DFT results

| Compound | Symmetry | Case | Theory | V/N [A^3/atom] |
|---|---|---|---|---|
| Al3PAs2 | I-4m2 | biaxial ε∥ = -0.8%, (110) plane | LDA | 21 |
| AlGaBaSe4 | P4/nbm | biaxial ε∥ = -0.75%, (001) plane | r2SCAN+D3(BJ)-ATM+SOC | 28 |
| Ge3Si11 | I-4m2 | - | r2SCAN | 21 |
| AlCuNi | Cmcm | biaxial ε∥ = -1.2%, (010) plane | PBEsol | 11 |
| ordered Cd0.25Mg0.75Te | Pmm2 | - | PBEsol | 34 |
| CdPb2S3 | Immm | - | SG4 | 24 |
| In3HfN4 | Pm-3m | - | r2SCAN | 13 |
| GaIn2Ag3Te6 | C2 | - | PBEsol | 32 |
| ordered CaTiSn0.5Si0.5O5 | C2 | - | r2SCAN+D3(BJ) | 12 |
| ordered Na0.5K0.5In0.5Ga0.5F3 | F-43m | - | HSE06 | 15 |
| ordered Cs2CaTe1.5S0.5 | Cm | - | PET-OMat-S (machine-learned potential) | 48 |
| MgCd2Se3 | Cmc21 | -1% biaxial strain in the (001) plane | PBEsol | 27 |
| Zn5In | P4/mmm | - | r2SCAN | 16 |
| TlKI2 | R3m | - | r2SCAN | 45 |
| Mg5SSe4 | I4/mmm | +1.5% biaxial strain in the (001) plane | PET-OMat-S (machine-learned potential) | 21 |
| Cs2Ba2AsSb | P4mm | - | PET-OMAD-S+D3(BJ) (machine-learned potential) | 44 |
| CdNa2SiS2Se2 | Fmm2 | - | r2SCAN | 26 |
| W2Co | I4/mcm | - | EAM (force field) | 14 |
| BiLiRb2 | Cmcm | - | HSE06 | 42 |
| BiIn2Se | R-3m | - | HSE06 | 28 |
| ZnPtAgMg | F-43m | - | MACE-MPA-0 (machine-learned potential) | 16 |
| Rh3Ge2 | P-3m1 | - | GAM | 15 |
| AlTlZnS3Te | P1 | - | HSE06 | 26 |
| HgLiAgSiTe4 | I-4 | - | PBEsol | 30 |